DFT results

* CuCl (110) surface, ligand transfer Cl* + H(Me2amd) → Me2amd* + HCl (Me2amd = N,N'-dimethylacetamidinate), which hands Me2amd to a top Cu atom (originally bonded to 3 Cl), 1.60 nm² surface cell: RPBE//r2SCAN+rVV10 (remark: not checked against measurements; the product has a lower form; the whole slab distorted, so it may not be the real surface) energy of reaction between the separated reactants and the separated products 0.80 eV, energy change on desorption of the gaseous product -0.16 eV
* missing O atom with N added, near the boundary of amorphous SiO2 on amorphous InGaZnO4 (model 2), in the amorphous SiO2, 1.8 Å away from interface 2: r2SCAN (remark: one site in one model; not checked against measurements) Eb(N) at constant q = +2 (vs. free N atom, Eb > 0 means bound) 1.36 eV, Eb(N) at constant q = +1 (vs. free N atom, Eb > 0 means bound) 3.52 eV, Eb(N) at constant q = 0 (vs. free N atom, Eb > 0 means bound) 4.39 eV, binding energy of N relative to a free N atom (positive if bound), Fermi level at the VBM of amorphous InGaZnO4 1.36 eV, nitrogen binding energy (positive when bound, relative to the free atom) for a midgap Fermi level in amorphous InGaZnO4 1.97 eV, E_bind of N (isolated-atom reference, positive = stable against loss of the atom), EF at the amorphous InGaZnO4 CBM 3.63 eV
* amorphous In-Ga-O with In:Ga = 2:1, In atom (bonded to 5 O; 3.19 Å from the defect) at interstitial H (charge +1; as a hydroxyl; nearest metals Ga at 2.4 Å, In at 2.7 Å, Ga at 2.8 Å, Ga at 3.0 Å and In at 3.2 Å): LAK on r2SCAN geometries (remark: such values missed their lab check, which had only other elements; a learned potential made the glass) ¹¹⁵In quadrupolar coupling constant C_Q -206 MHz
* one Li atom adsorbed on 6% biaxially tensile-strained free-standing monolayer h-BN with a single B vacancy, adsorption site, 71-atom periodic sheet: HSE06+rVV10 on r2SCAN+rVV10 geometries highest occupied level relative to vacuum on the atom side -6.17 eV, lowest unoccupied molecular orbital (LUMO) energy with respect to the vacuum on the atom's side of the sheet -4.71 eV